{"formula": "AlLiTl2H6", "sg": "Fm-3m", "xc": "SevenNet-l3i5 (machine-learned potential)", "shear modulus (Hill average) [GPa]": 6.11, "Young's modulus (Hill average) [GPa]": 16.93, "elastic constant C11 [GPa]": 26.62, "elastic constant C12 [GPa]": 23.32, "elastic constant C44 [GPa]": 13.48, "Poisson's ratio (Hill average)": 0.385}
{"formula": "Al2Rh4FeCd", "sg": "P4/mmm", "xc": "r²SCAN+rVV10", "volume [Å³/atom]": 14}
{"formula": "Y2Cr2C3", "sg": "C2/m", "case": "+2% biaxial strain in the (001) plane, other dimensions held", "xc": "PET-OMat-S (machine-learned potential)", "energy relative to the unstrained cell [meV/atom]": 10.79, "mean in-plane stress, positive in tension [GPa]": 6.104}
{"formula": "CdAgNaSeS", "sg": "P3m1", "case": "[1-100] axis strained uniaxially by +3%", "xc": "r²SCAN", "remark": "doubtful", "longest distance from Ag to its first shell of neighbours [Å]": 3.193}